First-principles data

r2SCAN+U+rVV10 run on NiAg₂Rb₃Cl₉ in P3̄m1 finished: Cl 3p orbital occupancy per atom = 5.6, occupied Cl 3p band centre relative to EF = -2.34 eV
r2SCAN run on Co₁₂Ce₂P₇ in P6̄ finished: Ce 5d orbital occupancy per atom = 2.9, occupied Ce 5d band centre relative to EF = -3.62 eV, Ce 4f orbital occupancy per atom = 1.1, occupied Ce 4f band centre relative to EF = -1.22 eV, Co 3d orbital occupancy per atom = 7.9, occupied Co 3d band centre relative to EF = -2.26 eV
r2SCAN+rVV10 run on C₁₂H₂₄N₂O₆S₂V in P1 finished: C 2p orbital occupancy per atom = 2.7, C 2p-band center vs. VBM (occupied states) = -6.02 eV, O 2p orbital occupancy per atom = 4.7, O 2p-band center vs. VBM (occupied states) = -4.55 eV, S 3p orbital occupancy per atom = 4.0, S 3p-band center vs. VBM (occupied states) = -2.75 eV
r2SCAN+rVV10 run on C₁₀H₆N₂O₄S in P1̄ finished: C 2p orbital occupancy per atom = 2.5, C 2p-band center vs. VBM (occupied states) = -5.28 eV, H 1s orbital occupancy per atom = 0.6, H 1s-band center vs. VBM (occupied states) = -6.32 eV, O 2p orbital occupancy per atom = 4.5, O 2p-band center vs. VBM (occupied states) = -3.87 eV
r2SCAN run on In₄Au₄Ba in P4₂/nmc finished: In 5p orbital occupancy per atom = 2.3, occupied In 5p band centre relative to EF = -3.24 eV
r2SCAN run on TcYb₂H₆ in Fm3̄m finished: H 1s orbital occupancy per atom = 1.1, occupied H 1s band centre relative to EF = -4.59 eV
r2SCAN+rVV10 run on CuPt₂Ba₆ in C2/m finished: Ba 5p orbital occupancy per atom = 6.0, occupied Ba 5p band centre relative to EF = -14.31 eV, Pt 5d orbital occupancy per atom = 9.5, occupied Pt 5d band centre relative to EF = -3.08 eV, Cu 3d orbital occupancy per atom = 9.9, occupied Cu 3d band centre relative to EF = -3.13 eV
r2SCAN run on La2Pt2Cu in Immm finished: Cu 3d orbital occupancy per atom = 9.7, occupied Cu 3d band centre relative to EF = -2.74 eV